DFT results

* monoclinic TiTaNb2W4 in C2/m, #12: PET-OMat-S (machine-learned potential) (remark: without LO-TO splitting) highest zone-center phonon frequency 267 cm⁻¹
* trigonal Mo2S2SeTe in P3m1, #156, -3% biaxial strain parallel to (0001): rev-vdW-DF2 (remark: without LO-TO splitting) highest zone-center phonon frequency 433 cm⁻¹
* tetragonal WMoNi2 in P4/mmm, #123: SevenNet-l3i5 (machine-learned potential) (remark: without LO-TO splitting) highest zone-center phonon frequency 240 cm⁻¹
* ZnAuAlTe4 in I-4: PET-OMAD-S (machine-learned potential) (remark: without LO-TO splitting) highest zone-center phonon frequency 310 cm⁻¹
* trigonal MgSnCl6 in P312, #149: PET-MAD-S 1.6 (machine-learned potential) (remark: without LO-TO splitting) highest zone-center phonon frequency 305 cm⁻¹
* trigonal CaInAlF6 in P312, #149: PET-MAD-S 1.6 (machine-learned potential) (remark: without LO-TO splitting) highest zone-center phonon frequency 554 cm⁻¹
* orthorhombic TiTaCo4Ni2 in Pmm2, #25: PET-OMat-S (machine-learned potential) (remark: without LO-TO splitting) highest zone-center phonon frequency 269 cm⁻¹
* tetragonal Sr3Lu2O5Te in P4/mmm, #123: SevenNet-l3i5 (machine-learned potential) (remark: without LO-TO splitting) highest zone-center phonon frequency 673 cm⁻¹
* orthorhombic BaZnGa2 in Cmcm, #63: PET-OMAD-S (machine-learned potential) (remark: without LO-TO splitting) highest zone-center phonon frequency 195 cm⁻¹
* tetragonal Zr5In2Sn in I4/mmm, #139: SevenNet-l3i5 (machine-learned potential) (remark: without LO-TO splitting) highest zone-center phonon frequency 168 cm⁻¹
* tetragonal Nb3ZnIn2 in P4/mmm, #123: PBEsol (remark: without LO-TO splitting) highest zone-center phonon frequency 244 cm⁻¹
* cubic MgAuSb in F-43m, #216, +2% biaxial strain parallel to (001): LDA (remark: without LO-TO splitting) highest zone-center phonon frequency 213 cm⁻¹
* orthorhombic Y2Cu2Cd in Immm, #71: PET-OMat-S (machine-learned potential) (remark: without LO-TO splitting) highest zone-center phonon frequency 204 cm⁻¹
* monoclinic BaSr4O5 in C2/m, #12: PET-MAD-S 1.6 (machine-learned potential) (remark: without LO-TO splitting) highest zone-center phonon frequency 416 cm⁻¹
* monoclinic Au3AsSeS2 in Cm, #8: optB88-vdW (remark: without LO-TO splitting) highest zone-center phonon frequency 358 cm⁻¹
* cubic NiSi2 in Fm-3m, #225: r²SCAN (remark: without LO-TO splitting) highest zone-center phonon frequency 333 cm⁻¹
* trigonal SrCd2As2 in P-3m1, #164, under uniaxial strain of -0.8% in the [0001] direction: SevenNet-0 (machine-learned potential) (remark: without LO-TO splitting) highest zone-center phonon frequency 150 cm⁻¹
* tetragonal Lu2ScO2 in I4/mmm, #139: PBEsol (remark: without LO-TO splitting) highest zone-center phonon frequency 577 cm⁻¹
* UIr3B2 in P6/mmm, +1% uniaxial strain along [0001]: PET-OMat-S (machine-learned potential) (remark: without LO-TO splitting) highest zone-center phonon frequency 649 cm⁻¹
* orthorhombic CaLaGaSn in Amm2, #38: HSE06 (remark: without LO-TO splitting) highest zone-center phonon frequency 178 cm⁻¹
* trigonal BaSnV2O8 in P-3m1, #164: WC (remark: without LO-TO splitting) highest zone-center phonon frequency 968 cm⁻¹
* LaFI2 in R3m: SevenNet-0+D3(BJ) (machine-learned potential) (remark: without LO-TO splitting) highest zone-center phonon frequency 205 cm⁻¹
* HfAlGa2 in P4/mmm: MACE-MPA-0 (machine-learned potential) (remark: without LO-TO splitting) highest zone-center phonon frequency 253 cm⁻¹
* monoclinic Au2CdPbS3Te in Cm, #8: r²SCAN (remark: without LO-TO splitting) highest zone-center phonon frequency 269 cm⁻¹